Mg2MnI6, neutral manganese vacancy in a sheet, 36-atom simulation cell by HISS => ionization energy 7.2 eV